DFT results

1. MnFe2PdNi8 (space group P4mm, tetragonal), +0.75% uniaxial strain along [001]: PBE density of states within about 0.4 eV of the Fermi energy 0.864 states/eV per atom, spin polarization near E_F -43.26 %, maximum site-projected spin moment 3.361 μB, E_strained − E_unstrained 0.296 meV atom⁻¹, σ_uniaxial (tensile > 0) 1.147 GPa
2. Be2NiZnAl2 (space group Pm, monoclinic), at 12 GPa: PBE density of states within about 0.4 eV of the Fermi energy 0.300 states/eV per atom
3. TiW3Al2C2 (space group P-3m1, trigonal), P-3m1 order with 17% unlike pairs: PBE density of states within about 0.4 eV of the Fermi energy 0.453 states/eV per atom
4. ZrTiN2 (space group Cmmm), -0.5% biaxial strain in the (010) plane: r2SCAN density of states within about 0.4 eV of the Fermi energy 0.379 states/eV per atom, E_strained − E_unstrained 1.054 meV atom⁻¹, average in-plane stress (tensile positive) -2.759 GPa